Simulation summary

crystal & space group & case & method & remark & result \\
\hline
orthorhombic In₂AlCu₂Ni₂ & Amm2, No. 38 & - & HSE06 hybrid DFT & - & N(E) within ~0.4 eV of E_F 0.264 states/eV per atom \\
monoclinic ordered Sb₂SSe₀.₅Te₁.₅ & Cm, No. 8 & - & rVV10 & - & average volume per atom 30.0 Å³/atom \\
tetragonal GaCo₂Nb₂As & I4̄2d, No. 122 & - & DFT (PBEsol) & - & hole effective mass m_h* harmonically averaged over directions 0.387 m_e \\
(110) cubic ZnAgYLa surface & F4̄3m, No. 216 & slab thickness = 15.5 Å & r2SCAN+SOC & doubtful: it includes the strain energy of another functional's geometry & γ_surf 0.93 J m-2 \\
NiCoFe₃ & - & (112̄0)-oriented film, thickness ~7 Å, Mn replacing the outermost Fe atoms & HSE06 hybrid DFT & - & N(E) within ~0.2 eV of E_F 0.253 states/eV per atom; near-E_F spin polarization -8.65 %; maximum site-projected spin moment 4.178 Bohr magnetons \\
trigonal Sn₅Te₇ & P3̄m1, No. 164 & substitutional In impurity at the Sn site (site 2 of 3), 1 out of 15 & PET-OMat-S (machine-learned potential) & doubtful: it includes the strain energy of another functional's geometry & substitutional energy -0.10 eV \\
trigonal Cr₂Ti₄C₃N₃ & P3m1, No. 156 & neutral Ti-on-Cr antisite defect (next to 3 C and 3 N), supercell of 48 atoms & PBEsol+DMFT & - & maximum dynamically screened moment of a d shell in the paramagnetic state 2.351 Bohr magnetons; largest equal-time local magnetic moment of any d shell 2.735 Bohr magnetons \\
monoclinic ordered Mg₀.₄Zn₀.₆O & C2, No. 5 & - & HSE06 hybrid DFT & - & formation energy per atom -2.00 eV/atom \\
La6GeP2Te3 & P-1 & - & SG4 & - & N(E) within ~0.4 eV of E_F 0.389 states/eV per atom \\
(110) chalcopyrite CdSiSb₂ surface & - & slab thickness = 9.0 Å & HSE06 hybrid DFT & - & calculated band gap E_g 0.76 eV \\
Mo₂WTa₂S₁₀ & - & neutral S vacancy (next to 3 Mo) in a sheet, relative to the pure elements, supercell of 30 atoms & r2SCAN+D3(BJ) & - & defect formation energy 3.13 eV \\
CeIr2Sn2 & P4/nmm & (100) surface, 8.8 Å film & DFT (PBEsol) & - & magnetic moment 0.00 Bohr magnetons per atom \\
monoclinic ordered ZnS₀.₂Te₀.₈ & Cm, No. 8 & substitutional Cl impurity at the Te site (site 2 of 2), 1 out of 12 & HSE06 hybrid DFT & - & calculated largest eigenvalue gap in the neighborhood of the Fermi level 1.829 eV; calculated highest occupied to lowest unoccupied eigenvalue gap 0.000 eV \\
cubic Mo₃V & Fm3̄m, No. 225 & substitutional Ti impurity at the vanadium site, 1 out of 8 & DFT (PBEsol) & - & substitutional energy -0.11 eV \\
monoclinic V₄Ba₃O₁₃ & C2/c, No. 15 & - & r2SCAN meta-GGA & - & formation energy per atom -2.96 eV/atom \\
(110) tetragonal Co₃Ti₂Sc surface & P4/mmm, No. 123 & slab thickness = 8.4 Å & r2SCAN meta-GGA & doubtful & N(E) within ~0.2 eV of E_F 0.655 states/eV per atom; near-E_F spin polarization -10.31 %; maximum site-projected spin moment 1.254 Bohr magnetons \\
CuC₄N₂H₄Cl₂ & - & neutral C-on-N antisite defect in a sheet, supercell of 26 atoms & WC & - & total spin moment per cell 1 Bohr magnetons; maximum site-projected spin moment 0.514 Bohr magnetons \\
monoclinic NiC₂N₂SeS & Cm, No. 8 & - & HSEsol & - & magnetic moment 0.29 Bohr magnetons per atom \\
(110) tetragonal CuRh₃Sc₄ surface & P4/mmm, No. 123 & slab thickness = 11.2 Å & BEEF-vdW & - & calculated band gap E_g 0.00 eV \\
tetragonal Ge₁₃C & I4̄m2, No. 119 & neutral Ge vacancy (site 6 of 7), supercell of 28 atoms & r2SCAN+SOC & - & N(E) within ~0.4 eV of E_F 0.202 states/eV per atom \\
(112̄0) trigonal ordered Rb₀.₅K₁.₅NaAs surface & P3m1, No. 156 & slab thickness = 10.6 Å & r2SCAN+rVV10 & - & valence band maximum below the vacuum level 2.81 eV \\
Co4Cu5AgAl4 & P-1 & - & MACE-MPA-0 (machine-learned potential) & doubtful: the cell and its end members may not have kept one structure & alloy formation enthalpy from the C2/m parent compounds Co₂Ag₃Al₂ and Co₂Cu₃Al₂ 10.53 meV atom⁻¹ \\
tetragonal In₈CuAg₃ & P422, No. 89 & neutral Ag self-interstitial, supercell of 24 atoms & r2SCAN meta-GGA & - & largest host-atom relaxation distance 0.859 angstrom \\
(110) tetragonal CuAuNi₂ surface & P4mm, No. 99 & slab thickness = 5.7 Å & DFT (PBEsol) & - & N(E) within ~0.2 eV of E_F 1.343 states/eV per atom; near-E_F spin polarization -73.11 %; maximum site-projected spin moment 0.622 Bohr magnetons \\
monoclinic SnGa₂Mg₃O₈ & Cm, No. 8 & substitutional Al impurity at the Mg site (site 1 of 3), 1 out of 6 & r2SCAN+D3(BJ) & - & calculated largest eigenvalue gap in the neighborhood of the Fermi level 2.852 eV; calculated highest occupied to lowest unoccupied eigenvalue gap 0.000 eV \\
Zn2In4Se5S3 & Pm & - & MACE-MPA-0+D3(BJ) (machine-learned potential) & - & average volume per atom 25.1 Å³/atom \\
tetragonal Bi₂AuCa & P4/nmm, No. 129 & - & PET-MAD-S 1.6 (machine-learned potential) & - & elastic modulus C44 12.86 GPa; Hill-averaged Poisson ratio 0.351; aggregate compressional wave velocity V_P 2.643 km/s; speed of sound (shear waves, polycrystal) 1.266 km/s; elastic Debye temperature θ_D 141.2 K \\
tetragonal In₁₂MgCa₃ & P4/mmm, No. 123 & neutral He in an interstitial position, relative to the pure elements, supercell of 32 atoms & r2SCAN meta-GGA & doubtful & defect formation energy 1.86 eV \\
cubic W₃Nb & Fm3̄m, No. 225 & neutral Nb vacancy, supercell of 32 atoms & DFT (PBEsol) & - & N(E) within ~0.4 eV of E_F 0.554 states/eV per atom \\
Y5Ir2Pb & Fmmm & neutral Y vacancy (site 2 of 3), 32-atom cell, from the pure elements & HSE06 hybrid DFT & doubtful: it includes the strain energy of another functional's geometry & defect formation energy 2.43 eV \\
trigonal ZnBe₂BaB₂O₆F₂ & P3̄, No. 147 & - & DFT (PBEsol) & - & bulk modulus B 105 GPa \\
ScHf4Rh5 & P4/mmm & - & HSE12s & - & calculated band gap E_g 0.00 eV \\